Computed values

We ran r2SCAN+U on the (0 0 1) surface of orthorhombic Rb₂VO(P₂O₇) in P2₁2₁2₁, No. 19 (terminated by O over O and O) and found that its sphere-integrated magnetisation of the outermost vanadium atoms is 0.71 Bohr magnetons.

We ran HSE06 on orthorhombic FeSbO₄ (1 1 1) in Cmmm, No. 65 (terminated by 2 O over FeSb, from the bulk band edges) and found that its electron affinity χ is 5.1 eV.

When F vacancy in Li2B6O9F2 in Cc (site 4a at 0.27 0.36 0.15) is calculated with r2SCAN with HSE06 band edges (remark: further charges may be stable), the (+1/0) thermodynamic transition level above the valence band edge is 5.89 eV, the (+1/0) thermodynamic transition level below the conduction band edge is 2.23 eV, the (0/-1) thermodynamic transition level above the valence band edge is 7.14 eV and the (0/-1) thermodynamic transition level below the conduction band edge is 0.98 eV.

We ran HSE06 on Sn on In's site in Ba2In2O5 in Ima2 (site 4a at 0 0 0.5) (remark: further charges may be stable) and found that its (+1/0) thermodynamic transition level above the valence band edge is 2.17 eV and its (+1/0) thermodynamic transition level below the conduction band edge is 0.02 eV.

We ran HSE06 on an O substitutional on N (O_N) in AlN (aluminum nitride) and found that its (+1/-1) thermodynamic transition level above the valence band edge is 5.14 eV and its (+1/-1) thermodynamic transition level below the conduction band edge is 0.46 eV.

We ran r2SCAN on C15b HfNi₅ (1 1 1) (terminated by Ni over Ni and Hf and, on the other side, terminated by 3 Ni over Hf) and found that its averaged surface energy E_surf is 2.36 J/m² and its mean direction-averaged surface stress (tensile positive) is 1.2 N/m.

When an As substitutional on Si (As_Si) in tetragonal Zn₂SnSiP₄ in I4̄, No. 82 is calculated with r2SCAN with HSE06 band edges, the number of singly occupied orbitals in the +1 charge state is 0.00, the number of singly occupied orbitals in the 0 charge state is 1 and the number of singly occupied orbitals in the -1 charge state is 0.00.

We ran r2SCAN with HSE06 band edges on a B substitutional on O (B_O) in sapphire (Al₂O₃) (remark: further charges may be stable) and found that its (0/-1) thermodynamic transition level above the valence band edge is 5.15 eV, its (0/-1) thermodynamic transition level below the conduction band edge is 2.95 eV, its (-1/-2) thermodynamic transition level above the valence band edge is 6.27 eV, its (-1/-2) thermodynamic transition level below the conduction band edge is 1.82 eV, its (-2/-3) thermodynamic transition level above the valence band edge is 7.80 eV and its (-2/-3) thermodynamic transition level below the conduction band edge is 0.29 eV.

When Ti5S8 in Cm is calculated with r2SCAN+rVV10, the area-normalized exfoliation energy is 22.3 meV/Å^2, the energy cost per atom of exfoliating a layer is 35 meV per atom, the exfoliation energy relative to a lower-energy bulk stacking is 22.7 meV/Å^2, the monolayer density of states at the Fermi level is 0.44 per eV per atom and the electrostatic potential step across the monolayer is 0.12 eV.

We ran r2SCAN+U on the (0 1 0) surface of orthorhombic Bi₃FeO₆ (bismuth iron oxide) in Cmc2₁, No. 36 (terminated by 2 O over O, from the bulk band edges) and found that its valence band maximum below the vacuum level is 6.0 eV.

When the (010) surface of SrCa(CO3)2 in Pmc21 (ending in O over 2 O, from the bulk band edges) is calculated with r2SCAN, the valence band maximum below the vacuum level is 6.2 eV.

When the O vacancy (V_O) in orthorhombic Sn₂O(CN₂) in Pccn, No. 56 is calculated with r2SCAN with HSE06 band edges (remark: further charges may be stable), the 0–0 transition energy for electron capture starting from charge state +1 is 1.42 eV, the Franck-Condon shift dFC for capture of an electron by a center of charge +1 is 0.53 eV, the mean phonon energy ħω for electron capture at q = +1 is 63 meV, the classical nonradiative multiphonon (NMP) barrier for electron capture in charge state +1 is 0.37 eV, the vertical emission energy for radiative electron capture by the +1 state is 0.89 eV and the spectral width of the emission at T = 300 K (e⁻ capture, initial q = +1) is 0.47 eV.